Computed values

Q: What does DFT-PBEsol give for Mn5S4Se (space group Cm)?
A: The net magnetization is 2.4 μ_B/atom.

Task: estimate the optB88-vdW result for Hf1 O6 Sn1 Sr2 (space group No. 12) (at 1.5 GPa) (remark: doubtful).
Answer: electron effective mass m* 0.41 m_e

Task: estimate the revTPSS result for Ti2WAl5 (space group Pmm2).
Answer: calculated E_gap 0.0 eV

Task: estimate the rVV10 result for GeIn3SbSe7 (space group P3m1) (-2.25% biaxial strain in the (0001) plane, other dimensions held).
Answer: calculated E_gap 0.0 eV